| crystal | space group | functional | convex hull distance ΔE_hull [meV per atom] | atomisation energy per atom [eV per atom] | ρ [g/cm^3] |
|---|---|---|---|---|---|
| Y2CBr2 | P-3m1, no. 164 | r²SCAN+rVV10 | 0.0 | 5.43 | 4.90 |